{"formula": "ScAu4Sn", "sg": "F-43m", "xc": "hybrid DFT (HSE06)", "density of states within about 0.4 eV of the Fermi level [states/eV per atom]": 0.435, "elastic constant C11 [GPa]": 114.8, "elastic constant C12 [GPa]": 117.2, "elastic constant C44 [GPa]": 31.42, "highest zone-centre vibration of the computed cell [cm⁻¹]": 218.5}
{"formula": "Rh4Ni2AlIn5", "sg": "No. 139", "xc": "WC", "density of states within about 0.4 eV of the Fermi level [states/eV per atom]": 0.450}